Compound & Case & Functional & Remark & Relative enthalpy ΔH at 298 K (isolated reactants taken as zero) [kJ/mol] \\
\hline
gas-phase O + Al(C2H5)3 abstraction product complex before dissociation into Al(CH3CH)(C2H5)2 and OH & S = 1 & r2SCAN-D4//ωB97X-D3(BJ) & not checked against measurements & -332.4 \\
the reactant complex of the gas-phase abstraction PtCl2(CO)2 + GeH3 → PtCl(CO)2 + GeH3Cl & doublet & ωB97M-V//ωB97X-D3(BJ) & not checked against measurements; strong spin-orbit coupling is left out & -45.1 \\
reactant complex of the gas-phase ligand exchange TiCpCl3 + Zn(C2H5)2 → Ti(C2H5)CpCl2 + Zn(C2H5)Cl & S = 0 & PW6B95-D3(BJ)//ωB97X-D3(BJ) & not checked against measurements & -32.6 \\
pre-reactive complex for the protonolysis reaction W(CH3)5(NH2) + NH3 → W(CH3)4(NH2)2 + CH4 in the gas phase & S = 0 & ωB97M-V//ωB97X-D3(BJ) & not checked against measurements & -42.9 \\
product complex of the gas-phase protolysis Pt(CH3)3Cp + N2H4 → Pt(NH2NH)(CH3)3 + CpH & S = 0 & PW6B95-D3(BJ)//ωB97X-D3(BJ) & not checked against measurements & 72.8 \\
the reactant complex of the gas-phase oxidative addition Cu(hfac) + CH3CH2I → Cu(C2H5)(hfac)I & singlet; hfac: hexafluoroacetylacetonate & ωB97M-V//ωB97X-D3(BJ) & not checked against measurements & -101.9 \\
product complex of the gas-phase silylation Ru(CH2CHCH2)2(cod) + Si2H6 → Ru(CH2CHCH2)(SiH3)(cod) + SiH3CH2CHCH2 & singlet; cod: 1,5-cyclooctadiene & ωB97M-V//ωB97X-D3(BJ) & not checked against measurements & -42.1 \\
precursor complex in the gas-phase ligand metathesis of ScCl3 with SiF4 giving ScCl2F and SiClF3 & S = 0 & r2SCAN-D4//ωB97X-D3(BJ) & not checked against measurements & -52.1 \\
product complex of the gas-phase protolysis Rh(EtCp)(CO)2 + CH3OH → Rh(CH3O)(CO)2 + EtCpH & singlet; EtCpH: 1-ethylcyclopentadiene & ωB97M-V//ωB97X-D3(BJ) & not checked against measurements & 71.4 \\
reactant complex of the gas-phase silylation Ir(acac)(CO)2 + Si2Cl6 → Ir(SiCl3)(CO)2 + SiCl3OC(CH3)(CHC(CH3)(O)) & singlet; acac: acetylacetonate & r2SCAN-D4//ωB97X-D3(BJ) & not checked against measurements & -20.1 \\
exit-channel complex of the gas-phase HfI4 + SiHCl3 → Hf(SiCl3)I3 + HI silylation & S = 0 & PW6B95-D3(BJ)//ωB97X-D3(BJ) & not checked against measurements & 133.7 \\
product complex of the gas-phase protolysis Sc(acac)3 + HI → Sc(acac)2I + Hacac & singlet; Hacac: acetylacetone (enol), acac: acetylacetonate & r2SCAN-D4//ωB97X-D3(BJ) & not checked against measurements & -37.2 \\
the reactant complex of the gas-phase ligand exchange MoH3Cl + SiH4 → MoH4 + SiH3Cl & triplet & PW6B95-D3(BJ)//ωB97X-D3(BJ) & not checked against measurements & -62.1 \\
an intermediate of the gas-phase ligand exchange Co(acac)2 + AlH(CH3)2 → CoH(acac) + Al(acac)(CH3)2 & quartet, with both the old and the new bonds; acac: acetylacetonate & ωB97M-V//ωB97X-D3(BJ) & not checked against measurements & -134.1 \\
the product complex of the gas-phase protolysis Rh(CH2CHCH2)3 + CH3SH → Rh(CH2CHCH2)2(CH3S) + CH3CHCH2 & singlet & ωB97M-V//ωB97X-D3(BJ) & not checked against measurements & -61.2 \\
precursor complex in the gas-phase ligand metathesis of CoCl2 with Si2H6 giving CoHCl and SiH3SiH2Cl & total spin 3/2 & PW6B95-D3(BJ)//ωB97X-D3(BJ) & not checked against measurements & -44.2 \\
product complex of the gas-phase protolysis Ir(hfac)(CO)2 + HCl → IrCl(CO)2 + Hhfac & singlet; Hhfac: hexafluoroacetylacetone (enol), hfac: hexafluoroacetylacetonate & PW6B95-D3(BJ)//ωB97X-D3(BJ) & not checked against measurements & -3.6 \\
precursor complex in the gas-phase ligand metathesis of PtF6 with SiH2Cl2 giving PtClF5 and SiH2ClF & S = 1 & PW6B95-D3(BJ)//ωB97X-D3(BJ) & not checked against measurements; strong spin-orbit coupling is left out & -103.4 \\
an intermediate of the gas-phase ligand exchange Cu(P(CH3)3)Cp + Al(CH3)3 → Cu(P(CH3)3)(CH3) + Al(CH3)2Cp & singlet, with both the old and the new bonds & r2SCAN-D4//ωB97X-D3(BJ) & not checked against measurements & -55.8 \\
reactant complex of the gas-phase insertion Pt(MeCp)(CH3)3 + GeH2 → Pt(GeH2CH3)(MeCp)(CH3)2 & S = 0 & r2SCAN-D4//ωB97X-D3(BJ) & not checked against measurements & -140.1 \\
the product complex of the gas-phase ligand exchange SiH(CH3)2(N(CH3)2) + Al(CH3)3 → Si(CH3)3(N(CH3)2) + AlH(CH3)2 & singlet & PW6B95-D3(BJ)//ωB97X-D3(BJ) & not checked against measurements & -111.5 \\
the reactant complex of the gas-phase reaction MoCp2 + SiH3NHSiH3 → MoH(N(SiH3)2)Cp2 & triplet; second reactant: a molecular model of an imide bridge; surface modeled: silicon nitride & PBE0-D3(BJ)//ωB97X-D3(BJ) & not checked against measurements & -29.6 \\
product complex of the gas-phase reaction MoH2Cp2 + Si(OH)3(Si(OH)3) → MoH(Si(OH)3)Cp2 + SiH(OH)3 & singlet; second reactant: a molecular model of an oxygen vacancy, which is an Si-Si bond; surface modeled: silica & PW6B95-D3(BJ)//ωB97X-D3(BJ) & not checked against measurements & -115.7 \\
the reactant complex of the gas-phase reaction Hf(N(CH3)2)4 + C6H5OH → Hf(OC6H5)(N(CH3)2)3 + HN(CH3)2 & singlet; second reactant: a molecular model of a phenolic hydroxyl; surface modeled: an oxidised carbon mask, or a resist & r2SCAN-D4//ωB97X-D3(BJ) & not checked against measurements & -44.0 \\